Calculated properties

Cd(10-10) contact to monolayer WSSe (S side down) / r2SCAN+rVV10 / change of vacuum level on adding the sheet -0.451 eV